First-principles data

Task: estimate the r²SCAN result for BrClF<sub>2</sub>Pb<sub>2</sub> (space group P4mm) (uniaxial ε_[100] = +3%, ε<sub>⊥</sub> = 0).
Answer: CBM effective mass 0.47 m_0